Simulation summary

## β-Si3N4(0001) slab with coverages of 6.0 nm⁻² for Si-H and 6.0 nm⁻² for NH, reaction Si-H* + SiMe3(NMe2) → Si-NMe2* + SiHMe3 (SiMe3(NMe2) = (dimethylamino)trimethylsilane), 1.50 nm² supercell
rev-vdW-DF2//r2SCAN+rVV10 results
remark: r2SCAN+rVV10 missed its lab check on barriers
activation barrier relative to the adsorbed state: 2.17 eV
ΔETS (vs. separated reactants): 1.65 eV

## the reaction N(CH3)2* → CH3NCH2* + H* on Si-terminated Mo3Si(110)
r2SCAN+rVV10//rev-vdW-DF2 results
remark: not checked against measurements
ΔE_rxn (species adsorbed separately): 0.41 eV

## the transition state of the gas-phase protolysis SiH2Cl2 + (CH3)2NNH2 → SiH2ClNHN(CH3)2 + HCl, singlet path
ωB97X-D3(BJ) results
imaginary frequency ν‡ (absolute value): 126 1/cm
Σq_Hirshfeld (atoms of reactant 1): -0.27 e

## polar orthorhombic (space group No. 29) Hf0.5Zr0.5O2 co-substituted with Al (6.25% of cation sites) and Ge (3.12% of cation sites) plus compensating O-site vacancies (1.56% of O sites), σ = 0, Zr15Hf14Al2GeO63 SQS (one configuration), homogeneous P reversal through P4_2/nmc
r2SCAN results
remark: not checked against measurements; the tetragonal structure is distorted
polarisation switching barrier: 51.9 meV per formula unit
E_reversed − E_initial (dopants fixed in place): 47.2 meV per formula unit
spontaneous polarization Ps (half the switched charge along c): 35.8 μC/cm²

## Al3Nb in I4/mmm, W on Al's site, the 2b Al site, D022 structure
PBEsol + defect scattering theory results
remark: not checked against measurements; only the initial slope, as a whole at.% may add far less; spin-orbit coupling would change it; it's magnetic in only some functionals; may not be converged with the cell's size
Δρ0,avg/c in the dilute limit: 350 μΩ cm per at.%

## amorphous Al2O3 surface with OH at an areal density of 7.2 nm⁻², O atom (bonded to C, and to Al of the surface) of intact adsorbed RuCpEt(CO)2, at a coverage of 0.90/nm²
r2SCAN on r2SCAN+rVV10 geometries results
remark: one small patch, and a learned potential made the glass; the surface is metastable, as it has a lower form
initial-state Bader charge of O (no core hole): -1.25 e
final-state Bader charge of O, including the core-hole charge: -0.75 e
increase in the adsorbate's Bader electron population with the core hole (an overestimate of the charge transfer): 0.07

## a-HfO2 slab with 6.7 surface OH per nm², reaction O-H* + HfI4 → O-HfI3* + HI at a full inhibitor layer of (dimethylamino)trimethylsilane (bound by SiMe3(NMe2) + H* → SiC3H9* + C2H7N; 2.5 per nm²), surface cell area 1.19 nm², p = 10 Pa
transition-state theory on rev-vdW-DF2//r2SCAN+rVV10 results
remark: not checked against measurements; one patch of a glass that a learned potential made; with estimated vibrations
base-10 logarithm of the unimolecular rate constant from the adsorbed state in s⁻¹ at 250 °C: -0.2

## oxygen vacancy (V_O) in the vicinity of the Al2O3/Si(001) interface, 1.4 Å into the amorphous Al2O3 from interface 1, the upper (001) face of Si against Al2O3, total charge +1, reaction: H in the O vacancy → the vacancy + H on a nearby anion
HISS + transition-state theory with a kT/h prefactor results
remark: one path at one site in one model; not checked against measurements
log10(k_forward [s⁻¹]), ZPE included, at 125 °C: -21.4
log10(k_forward [s⁻¹]), ZPE included, at 400 °C: -7.2

## half-monolayer (2×1) phase of O in triply coordinated sites on Mo(110), C atom (bonded to O and 2 C) of intact adsorbed acetone, at a coverage of 0.89/nm²
RPBE ΔSCF on r2SCAN+rVV10 geometries results
remark: not checked against measurements
core-level C 1s binding-energy shift (relative to C bonded to O and 2 C in gaseous acetone, after adding the adsorbate-free surface's work function): -3.16 eV

## tungsten at the Mo(110)//bcc Ta(110) coincidence interphase boundary, most stable solute site, one solute atom every 0.63 nm², 9:8 match of surface cells, rotated 19.5°, Ta strained 1.1% and 1.1% in-plane
r2SCAN results
remark: an idealized interface, with no sites tried inside the Ta; an atom of the conductor has entered the other material
solute-to-nearest-Mo distance for the W solute: 2.71 Å
Bader charge of the W solute: -0.17 e
V_Voronoi of the W solute: 15.6 Å3

## aqueous cleavage of the Si-Ge bond of Si(OSiH3)2(GeH3)-GeH3 (a cluster model of SiGe under its native oxide) by water, pure water, 3 explicit water molecules added, direct reaction, no adduct formed
ωB97M-V/SMD//B3LYP-D4 results
remark: this method missed its lab check
reactant-complex free energy at 25 °C, referenced to the free reactants: 25.1 kJ mol⁻¹
G_rel(TS1) for Si-O formation, Si-Ge scission and H transfer (T = 25 °C, separated reactants = 0): 71.8 kJ mol⁻¹
Gibbs free energy of the intermediate (bond cleaved, new group on the central atom) relative to the separated reactants at 25 °C: 45.9 kJ mol⁻¹
relative Gibbs energy of the post-reaction complex (25 °C, separated reactants as zero): -85.7 kJ mol⁻¹

## gas-phase ion-pair formation e⁻ + WO2(OMe)2 → WO2(OMe)⁻ + OCH3⁺ (rearranged) + e⁻
B2GP-PLYP-D3(BJ)//ωB97X-D3(BJ) results
remark: not checked against measurements
thermochemical threshold at 0 K: 9.93 eV